Relaxed structures from a DFT study of a free-standing (101) film of 6 cation layers cut from polar orthorhombic (Pca21) Hf0.5Zr0.5O2; polar axis c, Hf and Zr in alternate planes, 1×2 cell, with 1 × (O²⁻ added on the positive face and O²⁻ taken off on the negative face) per 74 Å² cell

They can include metastable forms, forms that only their symmetry keeps from distorting, and reference structures, such as a clean host or a free molecule. Many lattices were held, and may come from another functional. Learned potentials proposed many of the starting structures, and made any amorphous part.

A film (12 Hf, 48 O and 12 Zr atoms), relaxed in r2SCAN+rVV10:
72
Lattice="5.0387 0 0 0 14.6084 0 0 0 24.9" pbc="T T F"
O 0.546 1.971 7.02
O 1.673 5.556 7.196
O 4.841 10.297 7.721
O 2.431 8.879 7.833
Zr 1.261 3.687 7.858
O 2.424 13.249 7.888
Hf 1.293 7.304 8.04
Hf 1.401 0.552 8.113
O 2.762 2.158 8.071
Zr 1.016 11.728 8.293
O 0.016 13.566 8.394
O 4.516 4.199 8.631
O 4.459 7.206 8.745
Zr 3.847 9.364 9.214
O 2.552 11.152 9.532
O 0.457 1.461 9.74
Hf 3.562 13.084 9.7
O 2.664 0.325 9.833
Zr 3.711 2.422 9.806
O 2.129 4.015 9.806
O 2.078 6.859 9.755
Hf 3.71 5.605 9.979
O 0.008 11.603 10.107
O 0.659 9.091 10.2
O 4.534 4.048 11.081
O 2.991 9.194 11.367
Hf 1.453 10.797 11.418
O 2.298 12.86 11.424
O 4.607 13.965 11.388
Zr 1.325 0.348 11.506
O 2.713 2.089 11.615
O 4.619 6.682 11.553
Zr 1.367 7.63 11.581
Hf 1.356 3.747 11.833
O 2.351 5.582 11.79
O 0.358 1.981 12.498
O 0.598 9.394 12.692
O 0.408 11.919 13.065
Zr 3.709 13.011 13.067
O 2.822 10.991 13.173
O 2.34 0.101 13.301
Zr 3.726 5.698 13.345
O 2.383 7.496 13.429
Hf 3.754 9.081 13.44
O 0.425 4.684 13.502
Hf 3.672 1.738 13.552
O 2.748 3.653 13.564
O 4.734 14.564 14.119
O 4.766 7.402 14.271
Zr 1.294 11.062 14.683
O 4.645 10.056 15.097
O 2.801 12.8 15.07
O 4.68 2.576 15.24
Zr 1.34 3.763 15.167
O 2.711 5.592 15.196
O 2.325 9.241 15.25
O 2.274 1.727 15.279
Hf 1.33 14.478 15.436
Hf 1.372 7.283 15.507
O 0.52 12.53 15.908
O 0.334 5.506 16.117
Zr 3.791 9.233 16.811
Hf 3.814 12.989 16.805
O 4.954 0.274 16.852
Zr 3.692 1.973 16.937
O 2.304 3.724 16.916
Hf 3.648 5.264 17.025
O 0.458 8.349 16.98
O 2.956 7.219 17.156
O 2.529 14.501 17.162
O 3.529 11.13 17.532
O 4.493 3.499 17.88
